Calculated properties

Calculations on Cu4ScO8 (I-4) with r2SCAN yield a mass density of 5.01 g cm⁻³, a decomposition energy ΔEd (compound minus competing phases) of 187 meV/atom, an E_coh of 4.29 eV per atom and an electronic DOS g(EF) of 0.47 per eV per atom.
With r2SCAN, we obtain for ZrWIr4 (P4/mmm) a mass density of 18.86 g cm⁻³, a decomposition energy ΔEd (compound minus competing phases) of 8 meV/atom, an E_coh of 7.65 eV per atom and an electronic DOS g(EF) of 0.53 per eV per atom.